Calculated properties

| formula | symmetry | theory | computed minimum direct band gap [eV] |
|---|---|---|---|
| Sr2PbB3P3O15 | C2 | HSEsol | 6.723 |